Computed values

When PbZnSSe (R3m) (under 0.5 GPa) is calculated with r2SCAN+rVV10, the lattice constant a is 3.941 Å, the lattice parameter c is 71.96 Å, the crystallographic density Dx is 5.923 g/cm³, the average nearest-neighbour interatomic distance is 2.529 Å, the smallest first-neighbour distance of selenium is 2.404 Å and the longest Se bond length in the first coordination shell is 2.806 Å.
When Ag3AlGa2S6 (P31m) (P31m order with 67% unlike pairs) is calculated with HSEsol, the lowest photon energy hν with α ≥ 10 μm⁻¹ is 2.924 eV, the optical reflectance for 589 nm light is 25.80 %, the optical constant n at 589 nm is 3.064, the extinction coefficient k at 589 nm is 0.005, the optical constant n at 193 nm is 2.415 and the extinction coefficient k at 193 nm is 1.819.
We ran GFN1-xTB (tight binding) on Ag2CdBr2I2 (P1) and found that its mean atomic volume is 35.0 A^3/atom.
When ZnInGeAs3 (Cm) (+3% (001) biaxial strain, out-of-plane dimension fixed) is calculated with optB88-vdW, the electronic DOS in a window of about ±0.2 eV centered on the Fermi energy is 0.048 states/eV per atom.
We ran DFT-HSE06 on antiperovskite Ca3SnO and found that its E_f is -1.68 eV per atom.
We ran DFT-r2SCAN on MnCo4Fe4 (I4/mmm) (remark: doubtful: it relaxed to a cell whose proportions differ from the given one's by over 8%) and found that its E_f is 0.00 eV per atom.
When zinc selenide (P4_2/mnm) (-1.5% (100) biaxial strain) is calculated with Stillinger-Weber (force field), the strain energy Es is 3.482 meV atom⁻¹ and the mean in-plane stress σ∥ (positive = tensile) is -1.455 GPa.
When MnNi4Ge6 (I-42m) is calculated with DFT-r2SCAN, the mean atomic volume is 15.0 A^3/atom.